{"formula": "Mg2CaSb2", "sg": "No. 164", "case": "(10-11) face, film thickness 14.2 Å", "xc": "rSCAN", "remark": "doubtful: it includes the strain energy of another functional's geometry", "surface energy [J/m²]": 0.80}
{"formula": "SrBi2O6", "sg": "P-31m", "case": "(11-20) surface, 11.1 Å film", "xc": "vdW-DF-cx", "remark": "doubtful: it includes the strain energy of another functional's geometry", "surface energy [J/m²]": 1.13}
{"formula": "rammelsbergite (nickel diarsenide)", "sg": "No. 58", "case": "(1 0 0) face, film thickness 4.7 Å", "xc": "DFT (PBEsol)", "surface energy [J/m²]": 1.58}
{"formula": "zinc-blende gallium antimonide", "case": "(1 1 0) face, film thickness 11.0 Å", "xc": "PET-OMat-S+D3(BJ) (machine-learned potential)", "surface energy [J/m²]": 0.67}
{"formula": "aluminum monoxycarbide", "sg": "No. 160", "case": "(11-20) face, film thickness 8.1 Å", "xc": "DFT (PBE)", "remark": "doubtful: it includes the strain energy of another functional's geometry", "surface energy [J/m²]": 1.34}
{"formula": "MgZnO2", "sg": "R3m", "case": "(11-20) surface, 8.2 Å film", "xc": "DFT (PBEsol)", "remark": "doubtful: it includes the strain energy of another functional's geometry", "surface energy [J/m²]": 1.39}
{"formula": "Hg2AsI", "sg": "No. 160", "case": "(11-20) face, film thickness 9.0 Å", "xc": "DFT (PBEsol)", "surface energy [J/m²]": 0.10}
{"formula": "AgInSe2", "sg": "P4/nmm", "case": "(100) surface, 7.8 Å film", "xc": "DFT (PBE)", "remark": "doubtful: it includes the strain energy of another functional's geometry", "surface energy [J/m²]": 0.31}
{"formula": "AlAg", "sg": "No. 187", "case": "(11-20) face, film thickness 6.0 Å", "xc": "PBE+D3(BJ)", "remark": "doubtful: it includes the strain energy of another functional's geometry", "surface energy [J/m²]": 1.26}
{"formula": "ZnSiCl6", "sg": "No. 148", "case": "(10-10) face, film thickness 5.3 Å", "xc": "PW91", "remark": "doubtful: it includes the strain energy of another functional's geometry", "surface energy [J/m²]": -0.35}
{"formula": "tetragonal silicon disulfide", "sg": "No. 122", "case": "(1 1 0) face, film thickness 6.0 Å", "xc": "DFT (PBE)", "surface energy [J/m²]": 0.56}
{"formula": "CaF2-type nickel disilicide", "case": "(1 1 1) face, film thickness 6.2 Å", "xc": "DFT (PBE)", "surface energy [J/m²]": 1.07}
{"formula": "In5P3Bi2", "sg": "No. 119", "case": "(1 0 0) face, film thickness 6.6 Å", "xc": "MACE-MPA-0 (machine-learned potential)", "surface energy [J/m²]": 0.37}
{"formula": "Hf6C5", "sg": "C2/m", "case": "(110) surface, 4.7 Å film", "xc": "DFT (PBEsol)", "remark": "doubtful: it includes the strain energy of another functional's geometry", "surface energy [J/m²]": 3.15}
{"formula": "rock-salt lithium bromide", "case": "(0 0 1) face, film thickness 10.8 Å", "xc": "DFT-LDA", "surface energy [J/m²]": 0.21}
{"formula": "ordered Zr0.5Ti0.5O2", "sg": "No. 11", "case": "(0 1 0) face, film thickness 7.7 Å", "xc": "SevenNet-0 (machine-learned potential)", "surface energy [J/m²]": 0.46}